First-principles data

Formula & Space group & Method & Remark & Result \\
\hline
As$_7$Ga$_2$In$_2$Sc$_3$ & I4mm, tetragonal & vdW-DF-C09 & doubtful: it includes the strain energy of another functional's geometry & formation energy -0.60 eV per atom \\
N$_5$TiY$_4$ & I4/m, tetragonal & HSE06 hybrid DFT & doubtful: it includes the strain energy of another functional's geometry & formation energy -1.78 eV per atom \\
KNaNb$_2$O$_6$ & Amm2, orthorhombic & GGA-PBEsol & - & volume 12.6 Å³ per atom \\
SrRu2Se6 & P-31m & MACE-MPA-0 (machine-learned potential) & - & elastic constant C44 24.84 GPa; Poisson's ratio (Hill average) 0.332; longitudinal speed of sound in a polycrystal 3.936 km/s; transverse speed of sound in a polycrystal 1.973 km/s; elastic Debye temperature 229.1 K \\
O$_5$VW & C2/c, monoclinic & v2-sregTM & - & density of states within about 0.4 eV of the Fermi level 0.379 states/eV per atom \\
Ta4RuFe3 & P4/mmm & GGA-PBEsol & - & lowest optical phonon at the zone centre (negative if imaginary) 100.9 cm⁻¹ \\
Li5Ir6Al & Immm & GGA-PBEsol & - & density of states within about 0.4 eV of the Fermi level 0.855 states/eV per atom \\
HgPbSSe & P2/m, monoclinic & HSE06 hybrid DFT & - & density of states within about 0.2 eV of the Fermi level 0.152 states/eV per atom \\